Simulation summary

formula  symmetry  functional  result
NiMg2O3  C2/m  r2SCAN+U  free path beyond which half of the heat is carried at 300 K by the Boltzmann equation in r2SCAN+U 87.4 nm; share of the heat-carrying phonons' scattering that is by four-phonon collisions at 300 K by the Boltzmann equation in r2SCAN+U 5.2 %
CaCu2V2O8  P21/c  r2SCAN+U  free path beyond which half of the heat is carried at 300 K by the Boltzmann equation in r2SCAN+U 14.9 nm; share of the heat-carrying phonons' scattering that is by four-phonon collisions at 300 K by the Boltzmann equation in r2SCAN+U 17.0 %
VY3O6  R-3  r2SCAN+U  free path beyond which half of the heat is carried at 300 K by the Boltzmann equation in r2SCAN+U 24.3 nm; share of the heat-carrying phonons' scattering that is by four-phonon collisions at 300 K by the Boltzmann equation in r2SCAN+U 2.6 %
FeCuO3  R-3  r2SCAN+U  free path beyond which half of the heat is carried at 300 K by the Boltzmann equation in r2SCAN+U 56.5 nm; share of the heat-carrying phonons' scattering that is by four-phonon collisions at 300 K by the Boltzmann equation in r2SCAN+U 3.6 %
double perovskite MnNiY2O6  -  r2SCAN+U  free path beyond which half of the heat is carried at 300 K by the Boltzmann equation in r2SCAN+U 51.2 nm; share of the heat-carrying phonons' scattering that is by four-phonon collisions at 300 K by the Boltzmann equation in r2SCAN+U 4.4 %
MnNiCuO4  Imma  r2SCAN+U  free path beyond which half of the heat is carried at 300 K by the Boltzmann equation in r2SCAN+U 30.2 nm; share of the heat-carrying phonons' scattering that is by four-phonon collisions at 300 K by the Boltzmann equation in r2SCAN+U 7.0 %
MnCuSr3O6  C2/c  r2SCAN+U  free path beyond which half of the heat is carried at 300 K by the Boltzmann equation in r2SCAN+U 40.0 nm; share of the heat-carrying phonons' scattering that is by four-phonon collisions at 300 K by the Boltzmann equation in r2SCAN+U 3.6 %; share of the lattice thermal conductivity in r2SCAN+U at 300 K that is left in grains of 50 nm 58 %
NbMnLaSrO6  Pc  r2SCAN+U  free path beyond which half of the heat is carried at 300 K by the Boltzmann equation in r2SCAN+U 37.3 nm; share of the heat-carrying phonons' scattering that is by four-phonon collisions at 300 K by the Boltzmann equation in r2SCAN+U 8.0 %